Computed values

- monoclinic As4 Bi4 O11 S1 (11-1) surface (#7): r2SCAN+D4 surface energy σ 0.55 J/m^2
- hexagonal Ag3 B5 O9 (#187): r²SCAN ΔE<sub>f</sub> -1.70 eV per atom
- triclinic O16 Ta3 Ti2 V3 (#1): r²SCAN ΔE<sub>f</sub> -3.04 eV per atom
- tetragonal BiAsO<sub>4</sub> (bismuth arsenate) (#88): HSE06 calculated E<sub>g</sub> 4.38 eV